Calculated properties

We ran MACE-MPA-0 (machine-learned potential) on VMnFe (P4/nmm, #129) and found that its ΔE_f is -0.11 eV/atom.